Computed values

A Pd-on-Ni substitution (Pd_{Ni}) (site 3 of 3) in Cr-Ni compound CrNi7 (space group #187) (1 out of 21) was studied in DFT-PBEsol (remark: doubtful), where its net spin magnetisation per cell equals 6.961 μB.

Within rVV10, a free-standing 2D crystal of HgPF6Br (space group #1) (1-layer) is found to have a heat of formation of -2.03 eV per atom.